Computed values

With r²SCAN on r²SCAN+rVV10 geometries, we obtain for a Ru atom (in C14H17Ru; bonded to 10 C) of the adsorbed product of the step Ru(EtCp)2 → C14H17Ru* + H* (Ru(EtCp)2 dissociates at a C-H bond of an ethyl's CH3) on 0.25 ML O(hcp)/Ru(0001)-(2×2) (surface coverage 0.99 nm⁻²) (remark: the product may have lower forms) a net Bader charge of the ruthenium atom in the ground state of 0.61 e, a Bader charge on Ru in the core-hole state, including the charge of the hole of 0.35 e and a screening electrons gained by the adsorbate with the core hole (Bader count, which overstates charge transfer) of 0.62.